When monolayer Pb2SSe in the SnS structure, Pb and S on top, Pb and Se at the bottom (energy-minimized from a polar starting model) is calculated with DFT (LDA) (remark: not checked against measurements; it has no polar well), the lattice constant along the armchair (AC) axis is 4.213 Å, the lattice constant along the zigzag direction is 4.213 Å, the thickness t between the top and bottom planes of atoms is 2.77 Å, the polar cation displacement along the armchair direction is 0.000 Å and the electrostatic potential offset of the upper vacuum from the lower vacuum is 0.079 V.